Ba₂SnTiO₆ (Fm3̄m, #225), -2% strain applied along the [110] axis
functional: DFT-PBEsol
remark: doubtful
electron band mass: 0.51 mₑ

AuBe5-type HfNi₅, sheared by +1.5% between the [110] and [001] axes
functional: SevenNet-0 (machine-learned potential)
E_strain: 0.676 meV per atom
shear stress: 1.171 GPa

GaAl₂P₃ (I4̄m2, #119), +2% (100) biaxial strain
functional: MACE-MPA-0 (machine-learned potential)
volume per atom: 21.3 Å3/atom

ordered In₀.₅Al₀.₅P₀.₇₅Sb₀.₂₅ (Cmm2, #35), ordered Cmm2 structure
functional: rev-vdW-DF2
volume per atom: 25.6 Å3/atom

Cd2GeSiN4 (Pc)
functional: HSE06@PBE
calculated bandgap: 2.29 eV

Li2BiNbO6 (R-3)
functional: PET-OMAD-S (machine-learned potential)
remark: without LO-TO splitting
highest optical phonon frequency at Γ: 752 cm⁻¹

HgZn3S2Se2 (Cm), +0.75% uniaxial strain along [100]
functional: DFT (r2SCAN)
calculated smallest valence-to-conduction band gap at the same k-point: 0.893 eV

MgCd₂Zn₃Se₆ (P31m, #157), +2.4% strain applied along the [11̄00] axis
functional: HSE06@PBE
calculated smallest valence-to-conduction band gap at the same k-point: 2.109 eV

PtRuNi2Si4 (Pm)
functional: vdW-DF2
ΔHf: -0.32 eV atom⁻¹

ordered In₀.₇₅Ga₀.₂₅P (P4̄3m, #215)
functional: PBEsol+D3(BJ)
bulk modulus B0: 74 GPa

ordered Cd₀.₂₅Mg₀.₂₅Zn₀.₅Se (P4̄2m, #111), +2.4% biaxial strain in (110), no Poisson relaxation
functional: DFT-PBEsol
hole effective mass (harmonic mean over directions): 0.237 mₑ

FeMoAs₂ (Pmn2₁, #31), -4.5% (100) biaxial strain
functional: DFT (r2SCAN)
average DOS within approximately ±0.2 eV of the Fermi level: 0.481 states/eV per atom
spin polarisation in the vicinity of the Fermi level: -41.99 %
largest atomic spin magnetic moment: 2.346 Bohr magnetons